Simulation summary

Crystal & Symmetry & Functional & Calculated direct band gap [eV] & Median of the optical transition energies [eV] \\
\hline
Ca₂Li₂STeF₂ & P4mm, No. 99 & HSE06 & 3.047 & 6.902 \\